Task: estimate the PBEsol + spin-orbit coupling result for Pd5SnP (P4/mmm, No. 123).
Answer: superconducting critical temperature Tc at μ* = 0.10 0.11 K and superconducting critical temperature Tc at μ* = 0.16 0.00 K

Q: What does DFT-r2SCAN give for Ti7SiN8 (Fm-3m, No. 225)?
A: The superconducting critical temperature Tc at μ* = 0.10 is 16 K and the superconducting critical temperature Tc at μ* = 0.16 is 9.4 K.

Task: estimate the DFT-r2SCAN result for hexagonal TaB2.
Answer: superconducting critical temperature Tc at μ* = 0.10 18 K and superconducting critical temperature Tc at μ* = 0.16 12 K

Q: What does DFT-r2SCAN give for NiGa2 (I4/mmm, No. 139)?
A: The superconducting critical temperature Tc at μ* = 0.10 is 0.59 K and the superconducting critical temperature Tc at μ* = 0.16 is 0.00 K.

Task: estimate the DFT-r2SCAN result for MgAg4Zn4 (I4/mmm, No. 139).
Answer: superconducting critical temperature Tc at μ* = 0.10 0.31 K and superconducting critical temperature Tc at μ* = 0.16 0.00 K

Task: estimate the PBEsol + spin-orbit coupling result for CuAu-type NbIr.
Answer: superconducting critical temperature Tc at μ* = 0.10 7.4 K and superconducting critical temperature Tc at μ* = 0.16 4.6 K

Q: What does DFT-r2SCAN give for SrPdCuGe2 (I-4m2, No. 119)?
A: The superconducting critical temperature Tc at μ* = 0.10 is 3.0 K and the superconducting critical temperature Tc at μ* = 0.16 is 1.4 K.

Q: What does DFT-r2SCAN give for YNi4Si (Cmmm, No. 65)?
A: The superconducting critical temperature Tc at μ* = 0.10 is 0.00 K and the superconducting critical temperature Tc at μ* = 0.16 is 0.00 K.

Q: What does DFT-r2SCAN give for Sr2Ca6Ir (Fm-3m)?
A: The superconducting critical temperature Tc at μ* = 0.10 is 0.00 K and the superconducting critical temperature Tc at μ* = 0.16 is 0.00 K.

Q: What does DFT-r2SCAN give for Sc5MgZn6 (Immm, No. 71)?
A: The superconducting critical temperature Tc at μ* = 0.10 is 0.16 K and the superconducting critical temperature Tc at μ* = 0.16 is 0.00 K.

Task: estimate the DFT-r2SCAN result for V2P (Pnma, No. 62).
Answer: superconducting critical temperature Tc at μ* = 0.10 5.3 K and superconducting critical temperature Tc at μ* = 0.16 2.1 K

Q: What does DFT-r2SCAN give for ZrTiSbP (P63mc, No. 186)?
A: The superconducting critical temperature Tc at μ* = 0.10 is 0.00 K and the superconducting critical temperature Tc at μ* = 0.16 is 0.00 K.

Q: What does PBEsol + spin-orbit coupling give for Lu3SnC (Pm-3m, No. 221)?
A: The superconducting critical temperature Tc at μ* = 0.10 is 0.00 K and the superconducting critical temperature Tc at μ* = 0.16 is 0.00 K.

Task: estimate the DFT-r2SCAN result for LaPdGa6 (P4/mmm, No. 123).
Answer: superconducting critical temperature Tc at μ* = 0.10 1.0 K and superconducting critical temperature Tc at μ* = 0.16 0.26 K

Q: What does DFT-r2SCAN give for La3MgO (Pm-3m, No. 221)?
A: The superconducting critical temperature Tc at μ* = 0.10 is 0.85 K and the superconducting critical temperature Tc at μ* = 0.16 is 0.18 K.

Task: estimate the DFT-r2SCAN result for Y2GaP (Cmcm).
Answer: superconducting critical temperature Tc at μ* = 0.10 0.00 K and superconducting critical temperature Tc at μ* = 0.16 0.00 K